harmonic transition-state theory on r2SCAN+rVV10//rev-vdW-DF2 predicts that the reaction Rh(hfac)* + O* → Rh(CF3C(O)CC(CF3)O)* + OH* on Rh(100) (hfac: hexafluoroacetylacetonate) (remark: the same calculation in rev-vdW-DF2 missed its lab check on barriers; a bond is so stretched that an adsorbate may be little more than its pieces; a ligand is bound by another atom than usual; the barrier may be too low, as DFT didn't follow the whole path) has a lg(k_rev/s⁻¹) at 300 °C, site-normalised, unit coverages of 0.1.

harmonic transition-state theory on r2SCAN+rVV10//rev-vdW-DF2 predicts that HCHO* → HCO* + H*, Ru(0001), 1.9 chd nm⁻² precoverage (1.59 nm² cell, chd: 1,3-cyclohexadiene) (remark: the same calculation in rev-vdW-DF2 missed its lab check on clean surfaces' barriers; an adsorbed state may be short-lived) has a lg(k_rev/s⁻¹) at 300 °C, site-normalised, unit coverages of 7.1.